DFT results

1. CsRbSnBrCl3I2 (space group C2): LAK (remark: doubtful: it includes the strain energy of another functional's geometry) energy of mixing ΔE_mix (reference states: Cs2SnBrCl3I2 and Rb2SnBrCl3I2, both in space group Fmm2) -1.493 meV atom⁻¹